Computed values

RPBE//r2SCAN+rVV10 gives the reaction Mn* + 2 Cl* + C2H6(g) → Mn vacancy + MnCl(C2H5)(g) + HCl(g) at a top Mn atom (originally bonded to 5 Cl) on MnCl₂(101̄4) surface (cell area 1.58 nm²) (remark: r2SCAN+rVV10 missed its lab check on which materials etch) a total reaction energy per atom removed of 3.19 eV.

rev-vdW-DF2//r2SCAN+rVV10 gives the reaction O-H* + AlMe3 → O-AlMe2* + CH4 (first ligand exchange) on hydroxylated α-Al2O3(0001), with 15.3 bridging OH per nm² (1.37 nm² cell) (remark: not checked against measurements) a best-site reaction energy including product desorption, from separated reactants to separated products (best of the sites found) of -2.47 eV.

r2SCAN meta-GGA gives Ta diffusion along the Σ13 (31-40)[0001] symmetric tilt grain boundary in hcp Ru (remark: this method missed its lab check) a Q along [0001] (formation + migration) of 3.21 eV and a Q along [57̄20] (formation + migration) of 3.54 eV.

ωB97M-V/SMD//B3LYP-D4 predicts that the reaction of SiH₃(CH₃) with H₂O₂ in water to give SiH₂(OH)(CH₃) and H₂O (solutes in molecular (undissociated) form, 1 M in pure water, implicit solvation only) (remark: checked against only a few measurements) has a ΔG at 25 °C of -423.4 kJ/mol and a ΔrE (electronic) of -440.0 kJ/mol.

r2SCAN+rVV10 predicts that a Pca2_1 HfO₂ (001) slab in vacuum (4 cation layers) (1 O²⁻ relocated to the positive face from the negative face for every 52 Å², 1 by 2 surface cell, polar direction parallel to c) (remark: not checked against measurements; it may have no barrier to the lower form; only metastable; the k-mesh can miss a band edge) has an ionization energy I at the face with positive polarization charge of 6.54 eV, an ionisation energy at the polarisation's negative face of 7.42 eV, an electron affinity (positive polarization face) of 3.13 eV, a P− surface electron affinity of 4.01 eV and a calculated band gap (counting any surface states) of 3.41 eV.

rev-vdW-DF2 gives the reaction Rh(acac)(cod)* → Rh(cyclo[CH2CH2CHCHCH2CHCHCH])(acac)* + H* on Rh(111) precovered with 5.1 O per nm² (1.57 nm² cell, acac: acetylacetonate, cod: 1,5-cyclooctadiene) a stretched C-H bond length in the TS geometry (bond breaking) of 1.59 Å, an imaginary frequency of the transition state (magnitude, rigid slab) of 791 cm^-1, a Bader charge on the adsorbate in the transition state (net) of -0.18 e and a ΔE_ZPE‡ for the forward reaction of -0.20 eV.

r2SCAN+rVV10 gives a freestanding Hf₀.₅Zr₀.₅O₂ membrane with (101) faces and 8 cation layers, derived from the centrosymmetric Pbcn polymorph (indexed with a = 4.9 Å, b = 5.7 Å, c = 5.2 Å, alternating Hf/Zr layers, coverage of 2 H₂O per 41 Å² surface cell on each side) (remark: not checked against measurements; it may have no barrier to the lower form; sensitive to the arrangement of H; only metastable) an average bond length in cation layer 7 from the surface with the higher vacuum level of 2.109 Å and an average bond length in cation layer 8 from the surface with the higher vacuum level of 2.071 Å.

RPBE predicts that diffusion of the pair of substitutional Cl and a vacancy on Al sites along the coincidence interface of Al3Sc(111) with Ta-terminated WC-type TaN(0001) (surface cell ratio 1:4, misorientation 0°, ε1 = -1.6% and ε2 = -1.6% in TaN) (remark: the same calculation in r2SCAN missed its lab check; an idealized interface) has a migration energy barrier in the [101̄] direction of 1.42 eV, a migration energy barrier in the [1̄21̄] direction of 1.42 eV, an excess migration barrier over bulk for the easiest direction of 0.00 eV and a migration barrier in the easiest direction minus the bulk's, plus the segregation energy of 0.14 eV.

rev-vdW-DF2 predicts that SiHI₂ adsorbed on Si-terminated tetragonal MoSi₂(112) precovered with 4.0 N(CH₃)₂ per nm² (A = 1.24 nm²) (remark: the surface itself rearranges) has a minimum Si-Si bond length between adsorbate and surface of 2.42 Å, a largest I-Si bond length inside the adsorbate of 2.56 Å and a Si-H bond length of the adsorbed species of 1.49 Å.

RPBE//r2SCAN+rVV10 gives the etch step *GaCl2 + HCl(g) → *GaCl2-Cl + H (on 1 As), where Cl is shared with Ga (HCl splitting its H-Cl bond; once the site has reacted with 2 HCl) on clean (110) facet of GaAs (in-plane cell area of 1.35 nm²) (remark: not checked against measurements) an initial-state adsorption energy Ead (negative for binding) of 0.05 eV and an energy change on forming the product from the separated reactants of -0.29 eV.

r2SCAN meta-GGA predicts that a Re substitutional on B (Re_B) in cubic BAs has a Bader charge of the Re atom in charge state 0 of 0.17 e.

HSE06-D3(BJ)//r2SCAN+rVV10 gives the etch step H2O2(g) → H2O (near the surface, with no covalent bond to it) + O (on a further Ge and its neighbour Si), with the surface's Ge-Si parted (the first reaction of H2O2 near the Si-Si back bond of (*GeH)(*Si)2SiH) on H-covered Si₀.₅Ge₀.₅(100) surface (2×1, 1 H on each dimer atom) (near the site: one Si that starts bonded to Si at 2.35, Ge at 2.38, Ge at 2.40 and Ge at 2.41 Å, 1.22 nm² cell) (remark: not checked against measurements; one random arrangement of the alloy) an initial-state adsorption energy Ead (negative for binding) of -0.27 eV and an energy change on forming the product from the separated reactants of -1.80 eV.

HSE06 on r2SCAN+rVV10 geometries predicts that tetragonal (P42/nmc) ZrO2 with Zn on 3.12% of the cation sites and compensating vacancies on 1.56% of the O sites (clamped to the polar phase's (111) plane at -2% biaxial strain, in its own lowest orientation, one quasi-random Zr31ZnO63 cell) (remark: the same calculation in r2SCAN+rVV10 missed its lab check) has a relative energy with respect to the ferroelectric Pca2_1 film of -0.6 meV per formula unit.

HSE06 hybrid DFT predicts that a Si substitutional on In (Si_In) in InAl₃P₄ (P4̄3m) (chemically ordered alloy, elemental reservoirs (Δμi = 0 for all species)) (remark: not checked against measurements) has a ΔHf (EF = E_VBM + Eg/2) of 0.28 eV, a thermodynamically stable charge state at EF = E_VBM + Eg/2 of 1 e and a charge-state +1 formation energy (EF at the VB maximum) of -0.93 eV.

PBEsol on HSE06 geometries gives an Y–Y defect pair (Y_La–Y_La) in A-La₂O₃ (charge -1, spin 1/2, about C1 symmetry, nucleus: Y with 7 O at 2.23 to 2.78 Å, part of the defect, 7.2 Å from the atom with the most spin) (remark: the defect's images may have set the spin's place; the isotropic part lacks core polarization) an isotropic hyperfine constant a of yttrium-89 of 0.11 MHz and an A_dip(⁸⁹Y) (A∥ = A_iso + 2A_dip) of 0.02 MHz.

harmonic transition-state theory on optB88-vdW//rev-vdW-DF2 predicts that SiH₃Cl* → SiH₃* + Cl* on O-precovered, Si-terminated Mo₃Si(110) (17.0 O/nm²) (A = 1.35 nm²) (remark: the same calculation in rev-vdW-DF2 missed its lab check on clean surfaces' barriers; the layer has a lower arrangement that the search missed; the barrier may be too high, as the path starts above the reactants' lowest state; the surface itself rearranges; counts from the reactant's rearranged layer; the top may be too high, as its layer is in a higher form than the reactant's; the search may have missed a lower arrangement of the layer; may include a further rebuilding of the surface) has a log10 of the reactive sticking probability at 300 °C, assuming no blocking by the layer of -26.0.

HSE06 hybrid DFT predicts that a Pt substitutional on Zr (Pt_Zr) in monoclinic ZrO₂ (P2₁/c) (q = -1, S = 1/2, approximately C1 symmetry) (remark: this charge is never the stable one) has a total net spin on oxygen atoms of 0.30 electrons, a total net spin on platinum atoms of 0.66 electrons and a total net spin on zirconium atoms of 0.04 electrons.

PBE0-D3(BJ)/SMD//B3LYP-D4 gives Si–C bond cleavage in the SiC or SiCO cluster model SiF₃-CH₂Si(OH)₃ by HF₂⁻ in aqueous solution (3 additional explicit water molecules, 1 M etchant, associative mechanism) (remark: this method missed its lab check) a G(reactant complex) − G(separated reactants) at 25 °C of 6.0 kJ/mol, a Gibbs free energy difference ΔG at 25 °C of transition state 1 (Si-F formation accompanied by H transfer) with respect to the sum of the isolated reactants of 18.7 kJ/mol, a free energy of intermediate 1 (adduct) at 25 °C with respect to the separated reactants of -8.7 kJ/mol, a ΔG_TS2 (Si-F bond forming + H transfer, T = 25 °C, relative to the free reactants) of 36.4 kJ/mol, a relative free energy at 25 °C of the adduct formed as the second intermediate, with the sum of the isolated reactants set to zero of 20.8 kJ/mol and a Gibbs energy of the third transition state relative to the separated reactants (Si-C breaks and 3 H transfers, 25 °C) of 98.9 kJ/mol.

r2SCAN meta-GGA predicts that interstitial hydrogen in amorphous indium tungsten zinc oxide (In:W:Zn = 3:1:2) (155-atom cell, configuration 5) (remark: a learned potential made the glass; the activation energy is too high, to judge by measurements on In-Ga-Zn oxides) has an Em (long-range, from the deepest site), q = +1 of 1.24 eV.

r2SCAN meta-GGA predicts that an O atom (bonded to 4 In; 3.00 Å from the defect) at interstitial H (charge -1; as H on metal; nearest metals Ga at 1.8 Å, In at 2.1 Å, In at 2.4 Å, In at 3.3 Å and Ga at 3.5 Å) in amorphous ternary oxide containing indium and gallium in a mole ratio of 1 to 2 (remark: not checked against measurements; a learned potential made the glass; usually not the lowest form at this charge; includes a lasting rearrangement of the glass; without the cell's charged background, about 0.2 eV higher per unit of positive charge; with the core hole its sign may differ) has an initial-state O 1s binding energy relative to the average for oxygen in the defect-free film of 0.22 eV and an initial-state contribution to the O 1s binding energy shift, referenced to the same atom with no defect present of -0.14 eV.

r2SCAN meta-GGA predicts that an O atom (bonded to 3 In; 3.58 Å from the defect) at an O vacancy (charge +2; the missing O was bonded to 3 In and 1 Zn; nearest metals Zn at 2.1 Å, In at 2.3 Å, In at 2.4 Å, In at 2.6 Å and Ga at 3.8 Å) in amorphous mixed oxide of indium, gallium and zinc in the atomic proportions 3:1:1 (remark: such values missed their lab check; a learned potential made the glass) has a ¹⁷O quadrupolar coupling constant C_Q of 5.39 MHz and a quadrupolar asymmetry of 0.32.

r2SCAN on HSE06 geometries gives Hf on Al's site next to Zr on Al's site in wurtzite AlN (P63mc) (charge +1, spin 1/2, about C1 symmetry, nucleus: Al with 4 N at 1.87 to 1.91 Å, 3.09 Å from the atom with the most spin) (remark: the isotropic part lacks core polarization) a ²⁷Al isotropic hyperfine coupling constant of -5.64 MHz and a ²⁷Al anisotropic hyperfine constant b (A∥ = a + 2b) of 3.43 MHz.

r2SCAN meta-GGA gives Al substituting for Si at the coincidence interface of tetragonal WSi2(110) with Ta-terminated WC-type TaN(0001) (one solute atom per 0.71 nm², matched at 4:9 surface cells, rotated by 0.2°, TaN strained by 3.1% and 2.3%) (remark: not checked against measurements; an idealized interface, with no sites tried inside the TaN; the host has moments that may be an artifact; the conductor would break within itself first) a ΔE_seg (substitutional site in bulk WSi₂ → TaN fracture surface, < 0 if bound) of 0.76 eV.

PBEsol ΔSCF on r2SCAN+rVV10 geometries gives a C atom (in C8H26HfN4; bonded to 3 H and N; C-N 1.46 Å) of reacted Hf(NMe2)4 (turned into C8H26HfN4 (with H2 from the slab, on O)) on amorphous Ta2O5 with 4.7 OH per nm² (coverage 0.79 per nm²) (remark: not checked against measurements; one small patch, and a learned potential made the glass; the surface is metastable, as it has a lower form; other products may be lower) a C 1s core-level shift (CLS) vs. C bonded to 3 H and N in gas-phase TDMAH, averaged over 8 such atoms of -1.16 eV.